Simulation summary

DFT (LDA) gives cubic indium bismuthide (Fm-3m) a calculated band gap of 0.00 eV.
DFT (r2SCAN) predicts that trigonal Ti2Si3C5 (P3m1) (at 4 GPa) has a V/N of 11.2 Å³ per atom.
PW91 predicts that antifluorite magnesium stannide (Fm-3m) has a N(E) within ~0.2 eV of EF of 0.079 states/eV per atom.
HSE03 gives a sheet of HfMoZr2Te8 (remark: doubtful: this k-mesh is coarse for a metal) an electron work function of 4.88 eV.
DFT (LDA) gives Bi2Te3-type diindium tritelluride (R-3m) a N(E) within ~0.2 eV of EF of 0.281 states/eV per atom.
PBE+D4 gives zinc-blende ZnS (under +2.4% shear between [001] and [110]) an energy relative to the unstrained structure of 2.012 meV atom⁻¹ and a tangential stress of 1.186 GPa.
DFT-PBEsol predicts that cubic MnZn (Pm-3m) has a magnetic moment per atom of 1.39 Bohr magnetons per atom.
EAM (force field) predicts that TaCoTi (P3m1) has a bulk modulus K of 143 GPa.
MACE-MPA-0 (machine-learned potential) gives trigonal Ge3C (P3m1) a modulus of rigidity (Hill average) of 36.22 GPa, an E_VRH of 94.66 GPa, a stiffness matrix element C11 of 114.7 GPa, a stiffness matrix element C12 of 52.67 GPa, a stiffness matrix element C13 of 58.34 GPa and a stiffness matrix element C33 of 186.4 GPa.
DFT (r2SCAN) predicts that orthorhombic KLaCrO3 (Imm2) (lattice parameters set to KYCrO3 values) has a calculated band gap of 0.00 eV.
DFT (LDA) gives tetragonal Au4WO4 (I4/mmm) an enthalpy of formation of -0.55 eV/atom.
LAK gives Hf5NbN6 (C2/m) (remark: doubtful: it includes the strain energy of another functional's geometry) an enthalpy of formation of -1.71 eV/atom.